Computed values

HSE06 hybrid DFT gives the point defect Au_{Si} in zinc-blende Si0.5Ge0.5 (an ordered alloy, charge +1, spin 1, about C1 symmetry, nucleus: Ge with 3 Si at 2.39 to 2.40 Å and 1 Au at 2.50 Å, 2.5 Å from the atom with the most spin) (remark: the ground state is unsure) an integrated spin magnetization in the atom's Voronoi volume of 0.260 electrons, a s contribution to the site's PAW-sphere spin magnetisation of 0.014 electrons, a p-orbital spin population in the atom's PAW sphere of 0.137 electrons and an atomic d spin population ρd (PAW sphere) of 0.003 electrons.

HSE06 on r2SCAN+rVV10 geometries gives layered hexagonal (held flat) BeO with Mg on 8.33% of the cation sites (stress-free, one quasi-random Be44Mg4O48 cell) (remark: this method missed its lab check) a calculated energy gap (counting any defect levels) of 7.44 eV.

HSE06 hybrid DFT predicts that an O atom (bonded to 3 Al at 1.79 to 1.86 Å; 2.7 Å from the defect's centre; 1.2 Å into the amorphous Al2O3 from the interface) at an O vacancy (charge 0; 1.1 Å into the amorphous In3GaZn2O8 from the interface) in a stack of non-crystalline Al2O3 layer over a non-crystalline In3GaZn2O8 underlayer (remark: one small model of the interface; includes a wider rearrangement of the stack; atoms move off their sites) has an IAO partial charge on O in the ground state of -0.89 e.

r2SCAN meta-GGA predicts that N on Si's site with added H near the interface of nitrided SiO2 on Si(001) (2.6 Å into the Si from interface 1) (remark: one site in one model; includes a wider rearrangement of the stack; not checked against measurements) has a binding energy relative to interstitial H at a depth of 8.6 Å in the Si (positive if bound) with the Fermi level at the Si conduction band minimum of 2.42 eV.

DFT (PBEsol) gives the band of the C-C stretch of CH bonded to two C and Hf (the lower in wavenumber of 2 such; one mode per cell) at the reacting site after the step N-H* + HfCp(NMe2)3 → N-Hf(C5H5)(NMe2)2* + HNMe2 on β-Si3N4(0001) surface terminated with 6.0 NH2 and 6.0 NH per nm² (1.5 nm² supercell) (remark: not checked against measurements; the product may have lower forms; rough, from few k-points) an in-plane infrared intensity Ix + Iy per cell of 0.0 km/mol.

rev-vdW-DF2 predicts that Ge at the coincidence interface between Cu(111) and bilayer graphene (0.66 nm² per solute atom, 12:13 coincidence of surface unit cells, 16.1° in-plane rotation, strain in graphene of -1.5% and -1.5%) (remark: not checked against measurements; an idealized interface, with no sites tried inside the graphene) has an E_seg,min (from a bulk Cu substitutional site, negative if bound) of -0.64 eV.

HISS gives a near-interface C dangling bond backed by three Si, Al2O3 on 4H-SiC(0001) (0.9 Å into the 4H-SiC from interface 2, the C face, (000-1), of 4H-SiC against Al2O3, total charge 0, reaction: C-H + H′2 → C-H′ + HH′) (remark: one path at one site in one model; more than one step, with one saddle converged; the same calculation in HSE06 missed its lab check) a TS energy vs. isolated neutral passivated site + H2(g) of 2.18 eV.

HSE06 on r2SCAN geometries gives an In atom (bonded to 6 O; to 7 O without the defect; 2.45 Å from the defect) at interstitial H (charge +1; as a hydroxyl; nearest metals Zn at 2.3 Å, Zn at 2.4 Å, In at 2.5 Å, Zn at 2.5 Å and Zn at 2.6 Å) in amorphous In-Zn mixed oxide with a molar In-to-Zn ratio of 1:2 (remark: such values missed their lab check, which had only other elements; a learned potential made the glass) a ¹¹⁵In NMR quadrupolar coupling parameter C_Q of -148 MHz.

HSE06 hybrid DFT predicts that the N_{O}–Ta_{Hf} center in monoclinic HfO2 (O site, CN = 4 (Hf), d_avg = 2.20 Å, M = 1 μB (q = -1), 2 μB (q = -2)) (remark: the pair isn't bound at some charges) has a mass-weighted structural difference ΔQ = (Σ mi ΔR_i²)^½ between charge states -1 and -2 of 1.36 amu^½ Å and a largest atom displacement on changing charge state, -1/-2 of 0.09 Å.

rev-vdW-DF2 predicts that the band of the C-C stretch of CH3 bonded to C (the highest in wavenumber of 3 such; 3 modes per cell) at the reacting site after the step Si-H* + Hf(NEt2)4 → Si-Hf(NEt2)3* + HNEt2 on Si(100)-(2×1)-H phase with all dimers doubly occupied as H–Si–Si–H (1.2 nm² supercell) (remark: the product may have lower forms) has an intensity-weighted band centre (harmonic) of 1022 1/cm.

HSE06 hybrid DFT predicts that a Si vacancy with 2 extra H atoms near the SiO2/strained-Si0.75Ge0.25(001) interface, strained to Si (located in Si0.75Ge0.25, interface 1 at a distance of 0.9 Å) (remark: one site in one model; the defect moves or rebonds away from this site; includes a wider rearrangement of the stack; not checked against measurements) has a binding energy (positive if bound) relative to 2 separate atoms of interstitial H 8.3 Å into the Si0.75Ge0.25 (Fermi level at the VBM of Si0.75Ge0.25) of 3.42 eV, a binding energy (positive if bound) relative to 2 separate atoms of interstitial H 8.3 Å into the Si0.75Ge0.25 (Fermi level at mid-gap of Si0.75Ge0.25) of 4.33 eV and a binding energy (positive if bound) relative to 2 separate atoms of interstitial H 8.3 Å into the Si0.75Ge0.25 (Fermi level at the CBM of Si0.75Ge0.25) of 3.15 eV.

BEEF-vdW + harmonic transition-state theory on rescaled rev-vdW-DF2 geometries and vibrations gives near-surface diffusion of H away from the bulk in Si/Ti-terminated Ti5Si3(0001) (hydrogen at 2.1 atoms/nm², resurfacing from the most favorable site at most 2.15 Å deep to the most favorable surface site, quantum tunneling not included) (remark: not checked against measurements) a log10 of the rate coefficient in 1/s at 200 °C of 12.6, a log10 of the rate coefficient in 1/s at 300 °C of 12.7 and a log10 of the rate coefficient in 1/s at 400 °C of 12.8.